Calculated properties

formula  space group  system  method  remark  result
Ag8Al7HfTe16  I-4  -  HSEsol  -  net magnetic moment 0.03 μB per atom
Th5PSe4  I4/mmm  (001) surface  RPBE  on the second side of (001), next to Th  barrier to splitting adsorbed N2 in RPBE 0.90 eV; barrier to splitting gaseous N2 in RPBE 0.48 eV; energy of N2's fragments side by side in RPBE -1.31 eV; transition-state energy for splitting N2 in RPBE 0.48 eV
Sc5Ge4  #62  -  r2SCAN, harmonic  -  lowest optical phonon at Γ (negative if imaginary) by r2SCAN 35 cm⁻¹; highest phonon at Γ without the LO shift by r2SCAN 279 cm⁻¹; lowest phonon among the waves that double the cell (negative if imaginary) by r2SCAN 23 cm⁻¹; most imaginary phonon (negative, or 0 if there is none) by r2SCAN 0 cm⁻¹; top of the phonon spectrum by r2SCAN 279 cm⁻¹; mean phonon frequency by r2SCAN 176 cm⁻¹
ordered Ba1.5Sr0.5ZnWO6  #160  -  r2SCAN+rVV10  -  calculated band gap 3.36 eV
Ti2CN  #123  Fe at infinite dilution  DFT-PBEsol  -  heat of solution of Fe on Ti's site 2.02 eV; heat of solution of Fe on Ti's site at saturation 2.04 eV; change of volume by one atom of Fe on Ti's site -3.5 Å³
Ti3P-type Nb3Si  #86  (130) surface  r2SCAN+rVV10  -  work function 3.97 eV
Rb2LiFeF6  Fm-3m  (111) surface  r2SCAN+U  -  ionization potential 6.26 eV
Fe5Ga3  Cmmm  (221) surface  DFT-r2SCAN  -  adsorption energy of O by r2SCAN -0.659 eV